Crystal & Space group & System & Method & Density-of-states mass of the electrons by G0W0 [mₑ] \\
\hline
In2Ba3O6 & I4/mmm & - & G0W0@r²SCAN, with spin-orbit coupling where it matters, at 300 K & 0.37 \\
SnTi2O6 & P42/mnm & - & G0W0@r²SCAN, with spin-orbit coupling where it matters, at 300 K & 1.53 \\
Cd3TeSe2 & Fdd2 & - & G0W0@r²SCAN, with spin-orbit coupling where it matters, at 300 K & 0.11 \\
InBiSe & Pnma & - & G0W0@r²SCAN, with spin-orbit coupling where it matters, at 300 K & 0.22 \\
Ag2InGaSe4 & I-4 & start: r²SCAN, carriers: electrons & G0W0@r²SCAN, with spin-orbit coupling where it matters, at 300 K & 0.11 \\
NbTiBiO6 & P1 & - & G0W0@r²SCAN, with spin-orbit coupling where it matters, at 300 K & 1.28 \\
rock-salt PbTe & Fm-3m & - & G0W0@r²SCAN, with spin-orbit coupling where it matters, at 300 K & 0.17 \\
beta-TiLi2O3 & C2/c & - & G0W0@r²SCAN, with spin-orbit coupling where it matters, at 300 K & 3.88 \\
InZn2AgTe4 & I-42m & - & G0W0@r²SCAN, with spin-orbit coupling where it matters, at 300 K & 0.10 \\
distorted-rutile NbO2 & I41/a & - & G0W0@r²SCAN, with spin-orbit coupling where it matters, at 300 K & 4.51 \\
SnZn2SiP4 & I-4 & - & G0W0@r²SCAN, with spin-orbit coupling where it matters, at 300 K & 0.53 \\
SnCd2SiP4 & I-4 & - & G0W0@r²SCAN, with spin-orbit coupling where it matters, at 300 K & 0.15 \\
Nb2Sr4O9 & P63/m & - & G0W0@r²SCAN, with spin-orbit coupling where it matters, at 300 K & 2.02 \\
Nb5InCa10O24 & P-1 & start: r²SCAN, carriers: electrons & G0W0@r²SCAN, with spin-orbit coupling where it matters, at 300 K & 2.76 \\
Ti4La4BaO15 & P3c1 & - & G0W0@r²SCAN, with spin-orbit coupling where it matters, at 300 K & 5.37 \\
ZnAg2SiO4 & Pc & - & G0W0@r²SCAN, with spin-orbit coupling where it matters, at 300 K & 0.34 \\
Sn7Ti3O20 & Cmmm & - & G0W0@r²SCAN, with spin-orbit coupling where it matters, at 300 K & 1.89 \\
ZnMgSi2P4 & I-4 & - & G0W0@r²SCAN, with spin-orbit coupling where it matters, at 300 K & 0.39 \\
ZrThBa2O6 & C2/m & - & G0W0@r²SCAN, with spin-orbit coupling where it matters, at 300 K & 0.66 \\
monoclinic Nb2SrO6 & - & - & G0W0@r²SCAN, with spin-orbit coupling where it matters, at 300 K & 2.17 \\
tetragonal PbTiO3 & P4mm & - & G0W0@r²SCAN, with spin-orbit coupling where it matters, at 300 K & 2.59 \\
Ga2MgSe2S2 & R-3m & start: r²SCAN, carriers: electrons & G0W0@r²SCAN, with spin-orbit coupling where it matters, at 300 K & 0.19 \\